Simulation summary

[r²SCAN+U+rVV10] FeCr2O8(NO2) (space group C2/m, #12): average net Bader charge per Fe atom = 2.02 e, average net Bader charge per Cr atom = 2.21 e, average net Bader charge per N atom = 1.03 e, average net Bader charge per O atom = -0.75 e
[r2SCAN] Ba2GaSn3 (space group Cm): plasma frequency = 2.91 eV, root-mean-square Fermi velocity = 5.09 ×10⁵ m/s, ρ·λ = 30.6 ×10⁻¹⁶ Ω m², lowest free-carrier plasma energy = 2.64 eV, largest principal plasma frequency = 3.05 eV, ρλ product along the best axis = 27.8 ×10⁻¹⁶ Ω m²